| crystal | symmetry | case | functional | result |
|---|---|---|---|---|
| Cs2ZnCl5 | P4/mmm | - | optB88-vdW | volume 31.4 Å^3/atom |
| Ti2Ag | I4/mmm | +2% uniaxial strain along [100], other dimensions held | rSCAN | calculated band-gap energy 0.00 eV |